DFT results

- ZrTiC in Imma: r2SCAN formation energy -0.71 eV per atom
- monoclinic Na2Mo3Te3O16 in #5: r2SCAN formation energy -1.75 eV per atom
- rhombohedral La3YO6 in #148: HSE06 formation energy -3.58 eV per atom
- trigonal SrMg2P2 in #164: r2SCAN formation energy -1.16 eV per atom